Computed values

r2SCAN predicts that an As dopant on a Hf site in monoclinic HfO2 (net spin moment: 1 μB for charge -4, 0 μB for charge -5) (remark: it has rearranged away from the named sites; one charge is never the lowest (negative U); such values missed their lab check) has a Franck–Condon energy EFC in final charge state -4, from the ground-state geometry of initial charge state -5 of 0.82 eV, an electron–phonon coupling strength (Huang–Rhys factor) in charge state -4, from the geometry of charge state -5 of 29, an effective harmonic phonon energy of the q = -4 potential energy curve in the -4/-5 configuration coordinate diagram of 21 meV, a Franck–Condon energy EFC in final charge state -5, from the ground-state geometry of initial charge state -4 of 0.81 eV, an electron–phonon coupling strength (Huang–Rhys factor) in charge state -5, from the geometry of charge state -4 of 28 and an effective harmonic phonon energy of the q = -5 potential energy curve in the -4/-5 configuration coordinate diagram of 21 meV.